Simulation summary

hexagonal Al₃Ir in P6₃/mmc, no. 194, unsupported 0.43-nm-thick nanosheet with (112̄0) faces, made, 2-atomic-layer film with current flowing along [11̄00] at 300 K
functional: PBEsol + non-self-consistent spin-orbit coupling on rescaled r²SCAN geometries
remark: not checked against measurements
ballistic conductance per width (Fermi level shifted by -0.2 eV): 2.42 G₀/nm
ballistic conductance per width (Fermi level shifted by -0.1 eV): 1.92 G₀/nm
ballistic conductance per width (Fermi level shifted by +0.1 eV): 3.45 G₀/nm
ballistic conductance per width (Fermi level shifted by +0.2 eV): 3.09 G₀/nm